DFT results

At the r2SCAN+rVV10 level, a loss peak (mostly the Si-H stretch of SiH bonded to three Si) in the infrared difference spectrum (after less before, reacting groups only, field normal to the surface, 20 cm-1 line width) of the step GeH3* → GeH* + H2(g) (at two bonded surface atoms (Si-GeH3 and Si-H)) on otherwise H-covered Si(110) (1.3 nm² cell) (remark: not checked against measurements; this method's intensities are noisy on Si and Ge, and weak ones by twofold or more; the product may have lower forms) shows an IR int. loss (normalized per cell, height-matched single line) of 7.3 km/mol.

According to r2SCAN+rVV10, a loss peak (mostly the N-H stretch of hydrogen-bonded NH2 bonded to two Si) in the infrared difference spectrum (after less before, reacting groups only, field normal to the surface, 20 cm-1 line width) of the step N-MoF5* + NH3 → N-MoF4(NH2)* + HF (earlier: MoF6 binds at N-H and loses F as HF; one surface proton had also moved) on (0001) surface of β-Si3N4 bearing 6.0 NH2 and 6.0 NH per square nanometer (cell area 1.5 nm²) (remark: not checked against measurements; the product may have lower forms) has an IR int. loss (normalized per cell, height-matched single line) of 150 km/mol.